Within LDA, tetragonal cesium rubidium tantalum sulfide (Cs2RbTaS8) (#121) is found to have a min. optical phonon freq. at Γ (imag. as negative) of 20.28 cm⁻¹.